NbRuZn (space group P63/mmc) by DFT (PBEsol) → lowest optical phonon at the zone centre (negative if imaginary) -161.2 cm⁻¹
Ge5S2Se6Te2 (space group P3m1) by r²SCAN+rVV10 → lowest optical phonon at the zone centre (negative if imaginary) -25.64 cm⁻¹
YZrPt4Al2 (space group P-6m2) by PET-OMat-S (machine-learned potential) → lowest optical phonon at the zone centre (negative if imaginary) 62.90 cm⁻¹
CuHg₂GaSe₄ (space group I4̄) by DFT (r2SCAN) → lowest optical phonon at the zone centre (negative if imaginary) 28.71 cm⁻¹, mean lattice thermal conductivity at 300 K 1.094 W/(m K), lattice thermal conductivity across the c axis at 300 K 1.132 W/(m K), lattice thermal conductivity along the c axis at 300 K 1.019 W/(m K), mean lattice thermal conductivity at 300 K with a single isotope of each element 1.098 W/(m K)
Ca₄La₄IrRu (space group I4/mmm), -1% isotropic strain within the (001) plane by DFT (PBEsol) → lowest optical phonon at the zone centre (negative if imaginary) -28.51 cm⁻¹
InGaTe₃ (space group P2₁/m) by HSE06+D3(BJ) → lowest optical phonon at the zone centre (negative if imaginary) 23.99 cm⁻¹
Na₂MoBr₆ (space group R3̄) by rVV10 → lowest optical phonon at the zone centre (negative if imaginary) 31.72 cm⁻¹
Y2SbTe (space group P4/mmm) by PET-OMAD-S (machine-learned potential) → lowest optical phonon at the zone centre (negative if imaginary) 50.92 cm⁻¹